We ran r²SCAN on hexagonal Co3Pd in P-6m2, no. 187 (using the Co3Cu cell parameters) and found that its density of states within about 0.2 eV of the Fermi energy is 0.787 states/eV per atom, its average band velocity magnitude at E_F is 3.707 10⁵ m/s, its spin polarization near the Fermi level is -64.53 % and its max. atomic spin moment m_s is 1.904 Bohr magnetons.
When a two-dimensional crystal of AuBr (gold monobromide) is calculated with GGA-PBE, the theoretical band gap is 2.08 eV.
When SnGeS2 in P4/mmm is calculated with DFT-LDA, the isotropic shear modulus μ (Hill approximation) is 41.62 GPa, the isotropic Young's modulus in the Voigt–Reuss–Hill (VRH) scheme is 103.3 GPa, the elastic stiffness c11 is 118.5 GPa, the elastic stiffness c12 is 69.61 GPa, the elastic stiffness c13 is 10.26 GPa and the elastic stiffness c33 is 181.4 GPa.
When tetragonal TiVO4 in I-4m2, no. 119 (+3.6% uniaxial deformation along [001]) is calculated with r²SCAN, the magnetic moment per atom is 0.17 Bohr magnetons per atom.